Calculated properties

Task: estimate the r2SCAN+rVV10 result for the Sr-terminated SrHfO₃(010)–La(111) interface (remark: this method failed a lab check: a work of adhesion's change between two substrates).
Answer: work of separation 1.35 J/m2 and interfacial work of adhesion (bounded above by 2γ of the metal) 1.35 J/m2